Calculated properties

compound, symmetry, system, theory, remark, result
Sc2TiSnO7, Cm, -, RS-DDH, -, computed lowest direct bandgap 6.865 eV
Cu2AlBSe4, I-4, -, evGW0@PBEsol, -, computed energy band gap 2.44 eV
GaAlB2As4, Cm, -, TASK, -, hole conductivity effective mass (directional harmonic mean) 0.204 m_0
Fr2WOCl5, I4mm, under biaxial strain of +2% in the (001) plane, hybrid DFT (HSE06), "doubtful: the average over energy may be far from the value at the Fermi level itself, and can even change the other way", density of states within about 0.2 eV of the Fermi energy 0.537 states/eV per atom